Computed values

orthorhombic Mo3TiSe6Te2 (space group Imm2, no. 44), P_Se (next to 3 Mo), substitution level 1/12 / LDA (remark: doubtful: it includes the strain energy of another functional's geometry) / substitution energy: 1.09 eV
MgZrO3 (space group R3c) / HSE06+BSE / binding energy of the lowest direct exciton: 0.859 eV / energy of the lowest bright exciton: 5.675 eV / onset of strong absorption (10 per μm): 5.613 eV / reflectance at 589 nm: 12.64 % / refractive index at 589 nm: 2.103